Computed values

Task: estimate the r2SCAN+rVV10 result for the reaction Se-Se + HCl → Se-Cl + H-Se of one molecule with one Se-Se bond in GeSe2 in non-crystalline form (at one 2.35 Å bond picked as typical, with the attacked Se bonded to 1 Se and 1 Ge, and the leaving Se to 1 Se and 1 Ge at an angle of 96° to the bond, in the product) (remark: a learned potential made the glass; the attacked bond doesn't fully break).
Answer: Bader charge of the attacked Se 0.00 e, Bader charge of the leaving Se -0.08 e, Bader charge of the molecule's Cl -0.46 e and Bader charge of the transferred H -0.03 e